According to r²SCAN + Landauer transport, the asymmetric 27.8° grain boundary (2 -8 7)/(-10 4 1) (Σ13) in fluorite NiSi2 (remark: this method missed its lab check on pure metals' clean boundaries) has an areal resistance of 4.12 fΩ m², an average probability that an electron coming from the (2 -8 7) grain is reflected of 69.7 %, an average probability that an electron coming from the (-10 4 1) grain is reflected of 68.4 % and a Landauer G/A of 0.1675 ×10¹⁵ S/m².
According to LAK + Landauer transport, the C11b MoSi2(110) / C11b WSi2(110) junction (bottom-up layer order, up to 0.2% applied strain, close-packed rows parallel) (remark: the same calculation in r2SCAN missed its lab check on sharp joins of pure metals; an idealized interface; sensitive to the cell, as the crystal has few channels) has an areal resistance of 2.31 fΩ m², a ⟨R⟩ for electrons incident from the bottom MoSi2 of 13.0 %, a mean electron reflection probability for incidence from the upper WSi2 of 29.1 % and a Landauer G/A of 0.09123 ×10¹⁵ S/m².